DFT results

CdSnSb2 (R3m), (11-20) facet, film thickness 7.1 Å
functional: DFT (PBE)
calculated band gap Eg: 0.00 eV